Computed values

otherwise H-covered Si(001)-2×1, reaction SiHCl(g) → SiHCl* (addition to dangling bonds; the Si atom bridges the two sites) at the two atoms of one dimer (bare Si and bare Si), 2.36 nm² cell by r2SCAN+rVV10 => d_Si–Si in the final state (FS), shorter of two bonds formed 2.31 Å, maximum length of the two newly formed Si-Si bonds in the product state 2.31 Å